{"compound": "interstitial O at the Σ5 (310)[001] symmetric tilt grain boundary in bcc Mo", "system": "one O atom per 0.31 nm² of boundary, pulled along its normal at 0 K with the lateral lattice held, 52-site bicrystal 5.2 Å across at its narrowest with boundaries 13 Å apart", "method": "r2SCAN", "remark": "not checked against measurements; the boundary with O gave way in part first, so it may depend much on the loading steps", "change in the ideal tensile strength from the clean boundary's [%]": -17.2}